Pb2CdSSe2 (No. 44), Se(S)^{×}, 30-atom cell, from the pure elements | DFT-r2SCAN | formation energy 0.03 eV
Cs2PoCl2Br4 (No. 139) | DFT-r2SCAN | heat of formation -1.51 eV per atom
Pd2AgSb (No. 225), (110) facet, 9.1 Å film | DFT-HSE06 (remark: doubtful) | electronic DOS in a window of about ±0.2 eV centered on the Fermi energy 0.377 states/eV per atom
MnFe2Co3 (Cmmm), (010) surface, 8.0 Å film | DFT-r2SCAN | net spin moment 2.41 μ_B/atom